Calculations on Ca2Sc3Ge3 (P6_3/mcm) with r²SCAN yield a B0 of 64 GPa.
Calculations on Ti16Ge8O47Te (P1) (gap: HSE06, wavelength: 589, thickness: 500) with r2SCAN with independent particles and HSE06's gap, where absorption reaches 1 per μm yield a threshold energy hν for an absorption coefficient of 1 per micron of 3.38 eV.
Calculations on BaSi5PN9 (Cm) with r²SCAN yield a B0 of 184 GPa.
With r²SCAN, we obtain for the (01-12) surface of LiIrPd3Zn3 (R-3m) a specific surface energy of 1.8 J/m^2.
Calculations on V_Cd^{0} in Li2CdSnS4 (Pmn2_1) with r²SCAN yield a net magnetic moment of the vacancy supercell relative to the pristine supercell of 0.00 Bohr magnetons.
Calculations on a neutral O vacancy in TaO(AsO4) (Pca21) with r²SCAN yield a net magnetic moment of the vacancy supercell relative to the pristine supercell of 0.00 Bohr magnetons.
Calculations on ordered Ta0.5Nb0.5C (P6_3/mmc) with r²SCAN yield a V/N of 11 Å^3/atom.
With r²SCAN, we obtain for bismuth oxide (Pa-3) a crystal density of 8.49 g cm⁻³, a signed distance to the hull of all other phases (positive above) of 28 meV atom⁻¹ and a cohesive energy per atom of 3.87 eV per atom. Experimentally, Bi2O3 (P21/c) has a cohesive energy of 3.61 eV per atom (heats of formation). Experimentally, Bi2O3 (α (bismite), P21/c) has a density of 9.371 g/cm³ (298 K, X-ray density).
Calculations on GeSi8C9 (P3m1) (compare: mixture) with LDA against the same mixture relaxed again yield an E(compound) − E(competing-phase mixture) in DFT-LDA of 48 meV atom⁻¹.
With r²SCAN, we obtain for Mg5V4O9 (P-31m) a maximum on-site magnetic moment of 2.13 Bohr magnetons, a magnetisation μ0M of 0.00 T and a FM stabilisation energy against the most favourable competing order of -367 meV per magnetic atom.
Calculations on ZnNi9O10 (P-1) with r2SCAN+U yield an elongation of the equilibrium morphology of 1, a flatness of the equilibrium crystal shape of 1, a largest {hkl} Wulff area fraction of 33 %, a ⟨γ⟩_Wulff of 1.10 J/m^2, an energy of formation for a particle 5 nanometres in size of -1.174 eV per atom and a Wulff shape sphericity Ψ of 0.81.
Calculations on a (011)-oriented KAgGaAlO4 surface (Pc) with r²SCAN (remark: may be polar) yield a specific surface energy of 1.0 J/m^2.
With r²SCAN, we obtain for Lu2SCl4 (C2/c) a formation energy of -2.5 eV per atom.
Calculations on KWO3 (Pm-3m) with r²SCAN yield a formation energy of -2.3 eV per atom.
With r²SCAN, we obtain for Li2PdAu (Fm-3m) a B0 of 77 GPa.
Calculations on GaSiTe (R-3m) with HSE yield a calculated band gap of 1.3 eV.
With r²SCAN, we obtain for a (100)-oriented TiRu2OsAl2 surface (Cmmm) (remark: on (100), next to Al, Os and Ru) an E_ads(dissociated N2, adjacent fragments, r2SCAN) of 0.01 eV.
With r2SCAN+rVV10, we obtain for CsMgBi (Pnma) a formation energy of -0.5 eV per atom.
With r2SCAN+rVV10, we obtain for a (010)-oriented Zn4(SH)S3Cl surface (Pmn2_1) an ionization potential (semilocal DFT) of 7.66 eV and a semi-local DFT electron affinity (EA) of 5.17 eV.
With r²SCAN, we obtain for ThNbC2 (Pnma) a formation energy of -0.5 eV per atom.
With a learned potential, on slabs that it relaxed and DFT didn't, we obtain for barium ruthenate (Pmn2_1) an area-weighted surface energy of the Wulff shape (MLIP-relaxed slabs, no DFT relaxation) of 0.86 J/m^2, a Wulff area fraction of the main facet family from slabs relaxed with a machine-learning potential but not with DFT of 48 %, a flatness of the Wulff construction from slabs optimized with a machine-learned interatomic potential and not with DFT of 1.03, a Wulff shape elongation (MLIP-relaxed slabs, no DFT relaxation) of 2.18 and a Wulff particle sphericity Ψ (surface slabs relaxed by a machine-learning force field, not DFT) of 0.86.
Calculations on Ti5Au4 (I4/mmm) with r²SCAN yield a magnetic moment per atom of 0.0 μ_B/atom.
Calculations on LiLaPd6B (P4/nmm) with r²SCAN yield a formation energy of -0.6 eV per atom.
With HSE, we obtain for BaAlGeN3 (P2_1) a calculated band gap of 4.2 eV.